Simulation summary

According to PBEsol + transition-state theory with r2SCAN vibrations, IrSi (iridium monosilicide) [Pnma, orthorhombic] (Ir excess of 0.2 at.%) (remark: the same calculation in r2SCAN missed its lab check on diffusion in compounds; the perfect crystal would probably distort at 0 K; a lower path may exist; the crystal distorts easily, so it may depend on the cell; may not be converged with the cell's size) has a diffusion activation energy Q of Ir in the c direction at 300 °C (net atomic transport, not tracer) of 2.25 eV, a log10 of the mass-transport (non-tracer) diffusion coefficient of Ir along the c axis in cm²/s at 100 °C of -36.4, a log10 of the mass-transport (non-tracer) diffusion coefficient of Ir along the c axis in cm²/s at 300 °C of -25.7 and a log10 of the mass-transport (non-tracer) diffusion coefficient of Ir along the c axis in cm²/s at 400 °C of -22.8.